At the HSE06 on r²SCAN geometries level, an O atom (bonded to 4 In; 2.60 Å from the defect) at an O vacancy with one H 2.8 Å away (charge -1; as H on metal; the missing O was bonded to 3 In; the metals nearest to the vacant site are In at 1.5 Å, In at 1.9 Å, In at 2.3 Å, In at 2.8 Å and In at 3.4 Å) in amorphous ternary oxide containing indium and zinc in a mole ratio of 5 to 1 (remark: such values missed their lab check; a learned potential made the glass; metals trap two of the electrons, and in HSE06 such forms are almost never as stable as charge +1) shows a C_Q (e²qQ/h) of ¹⁷O of 2.81 MHz. At the r²SCAN with semicore states level, an O atom (bonded to 2 Ga and 2 Zn at 1.88 to 2.11 Å) in amorphous InGaZnO_x (In/Ga/Zn molar ratio 1/3/6) (defect-free, melt-quenched sample 8) (remark: such values missed their lab check; a learned potential made the glass) shows a C_Q (e²qQ/h) of ¹⁷O of 1.47 MHz. At the LAK on r²SCAN geometries level, an O atom (bonded to 3 Ga; 2.89 Å from the defect) at an O vacancy (charge +2; the missing O was bonded to 3 Ga; nearest metals Ga at 1.6 Å, Ga at 2.2 Å, Ga at 2.6 Å, Ga at 3.3 Å and Ga at 3.4 Å) in amorphous ternary oxide containing gallium and zinc in a mole ratio of 5 to 1 (remark: such values missed their lab check; a learned potential made the glass; includes a lasting rearrangement of the glass) shows a C_Q (e²qQ/h) of ¹⁷O of 5.09 MHz. According to r2SCAN, an O atom (bonded to 1 Ga and 3 Zn; 2.68 Å from the defect) at interstitial H (charge -1; as H on metal; nearest metals Zn at 1.7 Å, Ga at 1.8 Å, Zn at 2.2 Å, Zn at 3.0 Å and Zn at 3.1 Å) in amorphous ternary oxide containing gallium and zinc in a mole ratio of 1 to 5 (remark: such values missed their lab check; a learned potential made the glass; usually not the lowest form at this charge) has a C_Q (e²qQ/h) of ¹⁷O of 2.66 MHz and an asymmetry parameter η of the electric field gradient tensor of 0.52.